Calculated properties

Task: estimate the r²SCAN result for rock-salt MnN (Fm-3m).
Answer: magnetization μ_0M (r2SCAN) 0.00 T

Task: estimate the r²SCAN result for epsilon-Fe3Ge.
Answer: magnetization μ_0M (r2SCAN) 1.82 T, self-consistent anisotropy field B_a at the r2SCAN level -1.5 T, upper bound on (BH)_max from self-consistent r2SCAN 0 kJ/m³ and self-consistent r2SCAN magnetic hardness parameter 0.00

Task: estimate the r²SCAN result for tetragonal GaHgMn2 (P4/mmm, No. 123).
Answer: magnetization μ_0M (r2SCAN) 0.00 T

Task: estimate the r²SCAN result for orthorhombic AlMnTa (Imma, No. 74).
Answer: magnetization μ_0M (r2SCAN) 0.00 T

Task: estimate the r²SCAN result for hexagonal Fe3As (P63/mmc, No. 194).
Answer: magnetization μ_0M (r2SCAN) 1.88 T

Q: What does r²SCAN give for tetragonal GaIr2Os2Mn7 (I-4m2, No. 119)?
A: The magnetization μ_0M (r2SCAN) is 0.20 T.

Q: What does r²SCAN give for tetragonal Tl3Mn2As2 (I4/mmm, No. 139)?
A: The magnetization μ_0M (r2SCAN) is 0.00 T.